DFT results

r2SCAN run on rutile NiF2 (P42/mnm, no. 136), (001) plane strained biaxially by +1.6%, remaining dimensions unchanged finished: mean distance to the nearest neighbour = 2.019 Å
PBE run on GeCO4 (Cc), on the lattice of SnCO4 finished: mean distance to the nearest neighbour = 1.540 Å, mean distance from the Ge site to its 5 nearest neighbours = 1.934 Å
PBE run on ScGaN2 (P3m1), on the lattice of InGaN2 finished: mean distance to the nearest neighbour = 2.044 Å, mean distance from the Sc site to its 4 nearest neighbours = 2.115 Å
PBE run on trigonal MgHgS2 (P3m1, no. 156), uniaxially strained by +2% along [0001], zero transverse strain finished: mean distance to the nearest neighbour = 2.525 Å, shortest distance from Mg to its first shell of neighbours = 2.501 Å, longest distance from Mg to its first shell of neighbours = 2.506 Å
PBE run on α-GaPO4, +4.5% [1-100]/[0001] shear strain finished: mean distance to the nearest neighbour = 1.595 Å, shortest distance from Ga to its first shell of neighbours = 1.836 Å, longest distance from Ga to its first shell of neighbours = 1.853 Å
PBEsol run on tetragonal VAlSe4 (I-4, no. 82), (001) plane strained biaxially by +2.4%, remaining dimensions unchanged finished: mean distance to the nearest neighbour = 2.306 Å, shortest distance from Se to its first shell of neighbours = 2.284 Å, longest distance from Se to its first shell of neighbours = 2.416 Å
PBEsol run on rhombohedral ZnMgGe2O6 (R3, no. 146), keeping the MgZnSn2O6 lattice finished: mean distance to the nearest neighbour = 1.973 Å, mean distance from the Ge site to its 6 nearest neighbours = 1.983 Å
PBE run on Sc2YAlO6 (R3), on the lattice of Sc2InAlO6 finished: mean distance to the nearest neighbour = 1.995 Å, mean distance from the Y site to its 6 nearest neighbours = 2.270 Å
PBE run on Sb3BiSe2Te4, ultrathin sheet finished: mean distance to the nearest neighbour = 3.002 Å, height between the outermost atoms = 7.168 Å, lattice constant a = 4.257 Å, lattice constant b = 7.382 Å, mean distance from the Bi site to its 6 nearest neighbours = 3.076 Å
r2SCAN run on monoclinic AlGa3As3Sb (Cm, no. 8), uniaxially strained by +1.6% along [001], zero transverse strain finished: mean distance to the nearest neighbour = 2.486 Å, shortest distance from As to its first shell of neighbours = 2.456 Å, longest distance from As to its first shell of neighbours = 2.525 Å
PBEsol run on tetragonal AuPtFe6 (P4/mmm, no. 123), uniaxially strained by +1.5% along [110], zero transverse strain finished: mean distance to the nearest neighbour = 2.605 Å, shortest distance from Au to its first shell of neighbours = 2.615 Å, longest distance from Au to its first shell of neighbours = 2.654 Å
PBE run on orthorhombic W2Pb6O10Br3Cl (Amm2, no. 38), uniaxially strained by +2% along [001], zero transverse strain finished: mean distance to the nearest neighbour = 2.281 Å, shortest distance from W to its first shell of neighbours = 1.733 Å, longest distance from W to its first shell of neighbours = 1.941 Å